Calculated properties

With DD-RSH-CAM with spin-orbit coupling, we obtain for monoclinic ScAgTl2Cl6 (C2/m) a calculated difference between the lowest direct and fundamental band gaps (E_dir − Eg) in DD-RSH-CAM of 0.13 eV.
With DFT-HSE06, we obtain for orthorhombic CuBaNaO3 (Cmcm) a calculated minimum direct band gap of 1.76 eV.